Ru at the Σ27 (115)[1-10] symmetric tilt grain boundary in fcc Cu, 1.0 solute atoms per nm²; RPBE (remark: the same calculation in r2SCAN missed its lab check; may depend on the cell's size); solute segregation energy from its most stable site in bulk Cu to the most favourable segregation site (negative for exothermic segregation): -0.09 eV